Calculated properties

hybrid DFT (HSE06) gives orthorhombic aluminum tetraoxycarbide (Cmc21, no. 36) (temperature: 300) a lattice thermal conductivity in its best direction at 300 K by the Boltzmann equation in HSE06 of 60.58 W/(m K), a mean lattice thermal conductivity with one isotope of each element at 300 K by the Boltzmann equation in HSE06 of 48.64 W/(m K), a share of the heat-carrying phonons' scattering that is by four-phonon collisions at 300 K by the Boltzmann equation in HSE06 of 3.2 %, a free path beyond which half of the heat is carried at 300 K by the Boltzmann equation in HSE06 of 204.1 nm, a lattice thermal conductivity along a at 300 K by the Boltzmann equation in HSE06 of 60.58 W/(m K) and a lattice thermal conductivity along b at 300 K by the Boltzmann equation in HSE06 of 37.91 W/(m K).